formula, space group, system, theory, result
Li4ZnCd3As4, P-43m, -, PBE+D3(BJ)+U, mean atomic volume 19.1 Å³ per atom
BiSbTe3, "C2/m, #12", "atomically thin sheet, 1L", LDA, CBM depth below vacuum 4.31 eV